Simulation summary

| crystal | case | functional | remark | result |
|---|---|---|---|---|
| clean W(110) | reaction MoCp2H2 → MoH(C5H5)2* + H* (MoCp2H2 = bis(cyclopentadienyl)dihydridomolybdenum) at a full inhibitor layer of aniline (bound by aniline → C6H6N* + ½ H2; 2.7 per nm²), less one molecule per cell,, 10 Pa gas pressure, 1.48 nm² cell | transition-state theory on rev-vdW-DF2//r2SCAN+rVV10 | not checked against measurements; from a constrained structure, not a true saddle; with estimated vibrations | Arrhenius activation energy of the reaction from the adsorbed state (250 °C) 0.40 eV; log10 of the rate constant of the reaction from the adsorbed state in s⁻¹ (250 °C) 9.2; log10 of the reaction probability per collision (250 °C) 0.0 |
| a-SiO2 (4.1 OH/nm²) | reaction O-[C3H9Si]* + Y(MeCp)3 → O-Y(MeCp)2* + [C3H9Si]MeCp (Y(MeCp)3 = tris(methylcyclopentadienyl)yttrium) at a full inhibitor layer of (dimethylamino)trimethylsilane (bound by SiMe3(NMe2) + H* → SiC3H9* + C2H7N; 2.8 per nm²), less one molecule per cell,, 10 Pa gas pressure, 1.45 nm² cell | transition-state theory on ωB97M-V//r2SCAN+rVV10 | not checked against measurements; a higher saddle may lie on the way; from a constrained structure, not a true saddle; one patch of a glass that a learned potential made; the slab has a lower form; with estimated vibrations | log10 of the net rate per site in s⁻¹, ignoring competing reactions (150 °C) -32.2; log10 of the net rate per site in s⁻¹, ignoring competing reactions (250 °C) -26.7; log10 of the net rate per site in s⁻¹, ignoring competing reactions (350 °C) -22.9 |